Calculated properties

With DFT (r2SCAN), we obtain for CoBaSi₂(100) (Pmmn, orthorhombic) (thickness t = 3.9 Å) a calculated VBM–CBM gap of 0.00 eV.
Calculations on Pd₅O₈ (F4̄3m, cubic) with MACE-MPA-0 (machine-learned potential) yield an average volume per atom of 13.4 Å³/atom.
Calculations on a neutral vacant N site (VN) (site 6 of 6) in Al₃Ga₂ScN₆ (P3m1, trigonal) (36-atom host supercell) with hybrid DFT (HSE06) yield a calculated width of the largest electronic gap close to E_F of 3.245 eV and a calculated E_LUMO − E_HOMO of 0.000 eV.
Calculations on CsRb2Ag3P2 (R-3m) with DD-r2SCANH yield a calculated VBM–CBM gap of 2.37 eV.